{"compound": "BeCdHgS3", "space_group": "P3m1", "system": "neutral S-on-Hg antisite, 24-atom cell", "method": "r2SCAN+SOC", "net magnetic moment of the simulation cell (spin only) [Bohr magnetons]": 1.991, "largest on-site spin moment [Bohr magnetons]": 0.635, "maximum absolute m_orb over all atomic sites [Bohr magnetons]": 0.003}
{"compound": "Ac2 Cl1 N1 O1", "space_group": "P3m1, #156", "system": "neutral N vacancy, 30-atom cell, μi = μi(pure element)", "method": "SevenNet-l3i5 (machine-learned potential)", "E_f [eV]": 2.78}